[LAK on r2SCAN geometries] Ga-Zn-O in the amorphous phase (Ga:Zn at. ratio 5:1), Ga atom (bonded to 5 O; to 6 O without the defect; 3.30 Å from the defect) at an O vacancy (charge 0; the missing O was bonded to 3 Ga; nearest metals Ga at 1.4 Å, Ga at 1.6 Å, Ga at 2.6 Å, Ga at 3.3 Å and Ga at 3.3 Å) (remark: such values missed their lab check; a learned potential made the glass; includes a lasting rearrangement of the glass; the sign means little, as η is near 1): nuclear quadrupole coupling constant C_Q of ⁷¹Ga = 21.6 MHz